| Compound | Space group | Case | Theory | Average DOS within approximately ±0.4 eV of the Fermi level [states/eV per atom] |
|---|---|---|---|---|
| Pd₅SnP | P4/mmm, No. 123 | substitutional Sb on the Sn site, 1-in-4 replacement | HSE06 | 0.342 |
| V9Se8 | P1 | - | BEEF-vdW | 0.649 |
| IrCuO₃ | C2/m, No. 12 | - | PBEsol | 0.634 |
| In₂Ga₂N₃As | R3m, No. 160 | - | HSE06 | 0.054 |